1. ScGa2AlO6 [R3]: DFT (PBEsol) volume 9.8 Å³ per atom
2. ZnSnN2 [R3m]: DFT-LDA volume 13.3 Å³ per atom